According to PBE, Hf2TiSiO8 in P2, no. 3 (remark: doubtful: it includes the strain energy of another functional's geometry) has a HfTiO4–HfSiO4 mixing energy (P2/c endmembers as reference) of -5.065 meV/atom.